Simulation summary

Q: What does PBE+D3(BJ) give for a neutral Se vacancy (site 3 of 3) in monoclinic Ta2W2S5Se3 [Cm] (relative to the pure elements, supercell of 24 atoms)?
A: The formation energy is 2.75 eV.

Q: What does r2SCAN meta-GGA give for a neutral Ti vacancy (site 2 of 2) in HfTi3Si8 [Amm2] (36-atom cell, from the pure elements)?
A: The formation energy is 3.09 eV.

Task: estimate the DFT (PBEsol) result for a neutral S vacancy in rhombohedral PbSnSTe [R3m] (relative to the pure elements, supercell of 28 atoms).
Answer: formation energy 1.96 eV

Q: What does PBE+D3(BJ) give for a neutral O vacancy (site 2 of 3) in GeSi2O6 [C2] (36-atom cell, from the pure elements) (remark: doubtful: it includes the strain energy of another functional's geometry)?
A: The formation energy is 4.02 eV.

Q: What does DFT (PBEsol) give for a neutral N self-interstitial in trigonal GaAlN2 [P3m1] (relative to the pure elements, supercell of 48 atoms)?
A: The formation energy is 4.57 eV.

Task: estimate the r2SCAN meta-GGA result for a neutral N vacancy (next to 1 Nb and 5 Ti) in tetragonal Ti3NbN4 [P4/mmm] (relative to the pure elements, supercell of 32 atoms) (remark: doubtful: it includes the strain energy of another functional's geometry).
Answer: formation energy 2.89 eV

Q: What does DFT (PBEsol) give for a neutral Si vacancy (site 8 of 10) in Ge2Si5 [P1] (28-atom cell, Ge-rich)?
A: The formation energy is 3.14 eV.

Q: What does r2SCAN meta-GGA give for a neutral Li-on-Pb antisite defect in hexagonal Li2MgPb [P63/mmc] (relative to the pure elements, supercell of 24 atoms)?
A: The formation energy is 2.29 eV.

Q: What does DFT (PBE) give for a neutral O vacancy (site 2 of 4) in HfZr2TiO8 [Cmm2] (24-atom cell, from the pure elements) (remark: doubtful: it includes the strain energy of another functional's geometry)?
A: The formation energy is 6.41 eV.

Task: estimate the DFT-LDA result for a neutral Hf-on-Zr antisite defect in hexagonal HfZrN2 [P-6m2] (relative to the pure elements, supercell of 36 atoms) (remark: doubtful: it includes the strain energy of another functional's geometry).
Answer: formation energy -0.01 eV

Task: estimate the r2SCAN+SOC result for a neutral N self-interstitial in tetragonal Nb4CN2 [I-4m2] (relative to the pure elements, supercell of 35 atoms) (remark: doubtful: it includes the strain energy of another functional's geometry).
Answer: formation energy -1.69 eV

Q: What does PBE+D3(BJ) give for a neutral S self-interstitial in 1T-TiS2 (+1.5% biaxial (0001) strain, 27-atom supercell, S-rich conditions)?
A: The formation energy is 1.65 eV.